{"compound": "tetragonal Mg-Pt-Cu compound MgPt2Cu", "space_group": "P4/mmm, #123", "method": "r2SCAN", "unscreened plasma frequency [eV]": 6.42, "square root of the mean-square Fermi velocity [×10⁵ m/s]": 7.52, "λ × ρ_0 [×10⁻¹⁶ Ω m²]": 9.63, "smallest principal plasma frequency [eV]": 6.10, "highest plasma frequency ω_p in any direction [eV]": 6.58, "ρλ product along the best axis [×10⁻¹⁶ Ω m²]": 9.32}
{"compound": "orthorhombic palladium ruthenium telluride Pd2RuTe6", "space_group": "Pnnm, #58", "method": "r2SCAN+rVV10", "unscreened plasma frequency [eV]": 2.28, "square root of the mean-square Fermi velocity [×10⁵ m/s]": 3.66, "λ × ρ_0 [×10⁻¹⁶ Ω m²]": 37.5, "smallest principal plasma frequency [eV]": 2.09, "highest plasma frequency ω_p in any direction [eV]": 2.37, "ρλ product along the best axis [×10⁻¹⁶ Ω m²]": 34.7}
{"compound": "orthorhombic NiAsS", "space_group": "Pmn21, #31", "method": "r2SCAN", "unscreened plasma frequency [eV]": 3.22, "square root of the mean-square Fermi velocity [×10⁵ m/s]": 3.63, "λ × ρ_0 [×10⁻¹⁶ Ω m²]": 19.9, "smallest principal plasma frequency [eV]": 2.66, "highest plasma frequency ω_p in any direction [eV]": 3.47, "ρλ product along the best axis [×10⁻¹⁶ Ω m²]": 18.0}
{"compound": "orthorhombic Sr-Ni-Ga compound SrNiGa3", "space_group": "Cmcm, #63", "method": "r2SCAN", "unscreened plasma frequency [eV]": 3.98, "square root of the mean-square Fermi velocity [×10⁵ m/s]": 6.10, "λ × ρ_0 [×10⁻¹⁶ Ω m²]": 20.1, "smallest principal plasma frequency [eV]": 3.75, "highest plasma frequency ω_p in any direction [eV]": 4.23, "ρλ product along the best axis [×10⁻¹⁶ Ω m²]": 18.5}